Computed values

When interstitial Cl in FeSi-type RuSi (P213) is calculated with r2SCAN, the dNN(Cl–Si) at q = +1 is 2.08 angstrom.
When Cl on O's site in HfSiO4 (I41/amd) is calculated with DD-RSH-CAM, the dNN(Cl–Si) at q = +1 is 2.05 angstrom, the off-centre displacement of the Cl atom at charge +1 is 0.15 angstrom, the dNN(Cl–Hf) at q = -1 is 2.38 angstrom and the off-centre displacement of the Cl atom at charge -1 is 0.23 angstrom.
When Cl on Si's site in diamond cubic Si (Fd-3m) is calculated with DD-RSH-CAM, the dNN(Cl–Si) at q = 0 is 2.33 angstrom and the off-centre displacement of the Cl atom at charge 0 is 0.58 angstrom.